DFT results

Crystal; Symmetry; Method; Formation energy from the elements [eV per atom]
C₁₂H₂₂ClNO₄; P2₁; r²SCAN+rVV10; -0.37